Within r2SCAN, the (10-10) surface of NiAs-type AlP (P63/mmc) (ending in P over 2 Al) is found to have a scalar surface stress ½ Tr f (positive if tensile) of 1.0 N/m.
The (10-12) face of Ti₃GaC₂ (P6₃/mmc, no. 194) (outermost layer half a plane of Ga₂C₂, subsurface Ti) was studied in r2SCAN, where its scalar surface stress ½ Tr f (positive if tensile) equals 0.6 N/m.
Within r2SCAN, the (100) face of CaPdIn (Pnma, no. 62) (outermost layer Ca, subsurface In) is found to have a scalar surface stress ½ Tr f (positive if tensile) of 0.9 N/m.
The (130) surface of SrCuScTe2S (Cmcm) (ending in Cu over SrS) was studied in r2SCAN, where its scalar surface stress ½ Tr f (positive if tensile) equals 0.7 N/m.
Within r2SCAN, the (101) face of MnGaAl (P4₂/mmc, no. 131) (outermost layer half a plane of Ga, subsurface Mn) is found to have a scalar surface stress ½ Tr f (positive if tensile) of 0.0 N/m.
The (001) surface of ZrMoGe (Pnma) (ending in Zr over Ge) was studied in r2SCAN, where its scalar surface stress ½ Tr f (positive if tensile) equals 2.8 N/m.
Within r2SCAN, the (100) face of Zr₄GeSi (P4/mcc, no. 124) (outermost layer half a plane of Ge, subsurface Zr) is found to have a scalar surface stress ½ Tr f (positive if tensile) of 2.1 N/m.
The (10-11) face of Ni₃AuSi₆ (R-3m, no. 166) (outermost layer half a plane of Ni, subsurface Si, Si, Si, Ni and Au) was studied in r2SCAN, where its scalar surface stress ½ Tr f (positive if tensile) equals 0.0 N/m.
Within r2SCAN, the (01-15) face of Sr₄AgF₁₀ (R-3m, no. 166) (outermost layer 5 F, subsurface Sr₄Ag) is found to have a scalar surface stress ½ Tr f (positive if tensile) of 1.4 N/m.
The (001) face of ScCoSi₂ (Cmcm, no. 63) (outermost layer Si, subsurface ScCo) was studied in r2SCAN, where its scalar surface stress ½ Tr f (positive if tensile) equals 1.0 N/m.
The (001) face of La₆Co₁₃Sn (I4/mcm, no. 140) (outermost layer half a plane of Sn, subsurface 2 La) was studied in r2SCAN, where its scalar surface stress ½ Tr f (positive if tensile) equals -0.1 N/m.
The (001) surface of Sr3Al2Ge2 (Immm) (ending in Sr over Ge) was studied in r2SCAN, where its scalar surface stress ½ Tr f (positive if tensile) equals 0.9 N/m.
Within r2SCAN+rVV10, the (01-11) face of dicesium cerium hexachloride (P-3m1, no. 164) (outermost layer 2 Cl, subsurface Cl) is found to have a scalar surface stress ½ Tr f (positive if tensile) of 0.1 N/m.
The (101) face of Zr₅Si₂Te (I4/mcm, no. 140) (outermost layer half a plane of Zr, subsurface Zr and Si) was studied in r2SCAN, where its scalar surface stress ½ Tr f (positive if tensile) equals 1.2 N/m.
Within r2SCAN, the (100) surface of Pr3Ag4Sn4 (Immm) (ending in Pr3Ag4Sn4 over Pr3Ag4Sn4) is found to have a scalar surface stress ½ Tr f (positive if tensile) of 1.0 N/m.
The (111) face of Y₃Pd₂₀P₆ (Fm-3m, no. 225) (outermost layer 3 Pd, subsurface 3 Pd and 3 P) was studied in r2SCAN, where its scalar surface stress ½ Tr f (positive if tensile) equals 1.5 N/m.
Within r2SCAN, the (201) face of CoTi₂S₄ (C2/m, no. 12) (outermost layer S, subsurface Ti, S and Co) is found to have a scalar surface stress ½ Tr f (positive if tensile) of 1.1 N/m.
Within r2SCAN, the (110) face of Y₅Ge₆ (Cmmm, no. 65) (outermost layer Ge, subsurface Y, Ge and Y) is found to have a scalar surface stress ½ Tr f (positive if tensile) of 2.1 N/m.
The (100) face of half-Heusler titanium nickel stannide (outermost layer half a plane of Ni, subsurface TiSn) was studied in r2SCAN, where its scalar surface stress ½ Tr f (positive if tensile) equals 1.6 N/m.
The (010) surface of Co3Ni7 (C2/m) (ending in Co3Ni7 over Co3Ni7) was studied in r2SCAN, where its scalar surface stress ½ Tr f (positive if tensile) equals 2.3 N/m.
The (110) face of Th₂Pd₂In (P4/mbm, no. 127) (outermost layer half a plane of In, subsurface Th) was studied in r2SCAN, where its scalar surface stress ½ Tr f (positive if tensile) equals 1.1 N/m.
Within r2SCAN+rVV10, the (10-11) surface of BiInTe2 (R-3m) (ending in half a plane of In over Te) is found to have a scalar surface stress ½ Tr f (positive if tensile) of 0.3 N/m.
The (103) face of CoPd₃Cu₂ (P4/mmm, no. 123) (outermost layer CoPd₃Cu₂, subsurface CoPd₃Cu₂) was studied in r2SCAN, where its scalar surface stress ½ Tr f (positive if tensile) equals 2.1 N/m.
The (10-10) face of titanium monoarsenide (P6₃/mmc, no. 194) (outermost layer As (out of Ti₂As), subsurface 2 Ti (out of Ti₂As) and 2 As) was studied in r2SCAN, where its scalar surface stress ½ Tr f (positive if tensile) equals 1.0 N/m.